formula & space group & system & method & remark & result \\
\hline
Sr6ZrO8 & Fm-3m & - & PET-OMAD-S (machine-learned potential) & - & shear modulus (Hill average) 54.99 GPa; Young's modulus (Hill average) 137.4 GPa; elastic constant C11 169.3 GPa; elastic constant C12 52.30 GPa; elastic constant C44 52.75 GPa; Poisson's ratio (Hill average) 0.249 \\
hexagonal CoVGe & P63/mmc & (0001) biaxial strain, ε = -1.6% & vdW-DF3-opt1 & doubtful: the average over energy may be far from the value at the Fermi level itself, and can even change the other way & density of states within about 0.2 eV of the Fermi level 1.042 states/eV per atom \\